First-principles data

Calculations on Sr-doped monoclinic HfO₂ (P21/c) with Sr on 3.12% of cation sites and charge-compensating vacancies on 1.56% of O sites (epitaxially strained to the (111) plane of the polar phase at +2% biaxial strain, in its own lowest-energy orientation, single Hf₃₁SrO₆₃ SQS) with r2SCAN+rVV10 yield a V per cation of 33.41 Å^3 and a mean of the two in-plane normal stresses (positive in tension) of -2.4 GPa.

With ωB97M-V/SMD//B3LYP-D4, we obtain for the oxidative attack of peracetic acid on the Ge–Si bond of GeH₂(OH)–SiH₃ (a cluster mimicking SiGe) in aqueous medium (multistep oxidation in 1 M etchant with 3 extra explicit solvent waters) (remark: this method missed its lab check) a relative Gibbs energy of the pre-reactive complex (25 °C, separated reactants as zero) of 22.3 kJ/mol, a first transition-state free energy referenced to the reactants at infinite separation (silicon–oxygen bond formation, 25 °C) of 76.4 kJ/mol, a ΔG (separated reactants → intermediate, bond uncleaved, T = 25 °C) of 60.1 kJ/mol, a Gibbs energy of the second transition state relative to the separated reactants (Ge-O forms, Ge-Si breaks, O-O breaks and 2 H transfers, 25 °C) of 79.5 kJ/mol and a Gibbs free energy of the product complex relative to the separated reactants at 25 °C of -435.3 kJ/mol.

Calculations on 2H-MoSe₂ (P63/mmc) substitutionally doped with tantalum to 6.7×10²⁰ cm⁻³ (4.17% of the molybdenum sites) (layered bulk, neutral dopants in a periodic supercell, undoped r2SCAN+rVV10 lattice parameters, without SOC) with TASK on r2SCAN+rVV10 geometries (remark: the same calculation in HSE06 missed its lab check; the sampled k-points may miss some valleys) yield a m*_opt (undoped host + jellium, same hole concentration) of 0.951 m0 and an unscreened ħω_p (undoped host, same hole concentration in jellium) of 0.988 eV.

Calculations on (cyclopentadienyl)tris(dimethylamido)hafnium adsorbed on a full inhibitor layer of 1-hexyne (bound by BuCCH → C6H9* + ½ H2; 5.4 per nm²), less one molecule per cell, on bare tungsten(110) (supercell area of 1.48 nm²) with r2SCAN+rVV10 yield a shortest intermolecular H···H contact (molecule to inhibitor) of 2.20 Å, a height of the precursor Hf atom above the topmost heavy atom of the undisturbed layer of 2.9 Å and a net QTAIM (Bader) charge of the adsorbed species of 0.02 e.

With harmonic transition-state theory on RPBE//rev-vdW-DF2, we obtain for the reaction HI* + Cl* → HCl* + I* on Ru(0001) precovered with 7.9 Cl per nm² (1.02 nm² cell) (remark: the barrier may be too high, as the path starts above the reactants' lowest state) a base-10 logarithm of the per-site reverse rate constant in s⁻¹ at 300 °C and unit coverages of -6.6.

With rev-vdW-DF2 on r2SCAN+rVV10 geometries, we obtain for the reaction Si-C + H2 → Si-H + H-C of one molecule with one Si-C bond in Si₄₀C₄₄H₆₀ model of a-SiC:H at 42 at% H (at a representative 1.89 Å Si–C bond, with the attacked Si coordinated by 4 C, and the leaving C by 2 H and 2 Si at 105°, 107° and 115° to that bond) (remark: the same calculation in r2SCAN+rVV10 missed its lab check on reaction energies; the glass is a bond-switching model) a reaction energy relative to the gas-phase molecule and the pristine glass (negative = exothermic) of 0.63 eV.

Calculations on wurtzite ZnO with 4.17% Sr on the cation sublattice (no applied stress, one SQS realization with cell contents Zn₄₆Sr₂O₄₈, uniformly poled (one domain)) with r2SCAN+rVV10 (remark: not checked against measurements) yield an e33 of 1.36 C/m2, an e31 of -0.65 C/m2, an e15 of -0.53 C/m2 and a clamped-film piezoelectric coefficient e31,f of -1.41 C/m2.

Calculations on the gas-phase dissociation Ta(NMe2)2⁺ → Ta(NMe2) + NMe2⁺ with ωB97M-V//ωB97X-D3(BJ) (remark: not checked against measurements; a ground state's spin is unsure; spin-contaminated; the ion is taken intact, though it has a lower isomer) yield a dissociation energy at 0 K of 6.92 eV.